DFT results

With HSE06 ΔSCF on r2SCAN+rVV10 geometries, we obtain for a surface Zn atom (bonded to 4 O; 1.3 Å below the adsorbate-free surface's top heavy atom; Zn-O 1.97 to 2.08 Å; one of 2 alike) beside reacted SiH4 (split into SiH3 (on O) and H (on Zn)) on hydroxylated wurtzite ZnO(0001) (5.6 bridging OH/nm²) (coverage = 0.92/nm2) (remark: its lab check passed, but had no case like this; the slab has an unscreened polarization field; the slab's own field lowers the top's lines by roughly 0.2 eV against the substrate's; other products may be lower) a core-level Zn 2p3/2 binding-energy shift (relative to the substrate's own line) of 0.65 eV.